Simulation summary

- tetragonal Al₅NaGe in P4/nmm, compare: mixture: BEEF-vdW formation energy in BEEF-vdW -0.048 eV per atom, spread of the formation energy over BEEF-vdW's ensemble 0.041 eV per atom, spread of the energy above the mixture of its competing phases 8 meV per atom, share of the ensemble in which it lies below the mixture of its competing phases 0.0 %
- rhombohedral CuPt₂Li in R3̄m, compare: mixture: BEEF-vdW formation energy in BEEF-vdW -0.363 eV per atom, spread of the formation energy over BEEF-vdW's ensemble 0.081 eV per atom, spread of the energy above the mixture of its competing phases 16 meV per atom, share of the ensemble in which it lies below the mixture of its competing phases 1 %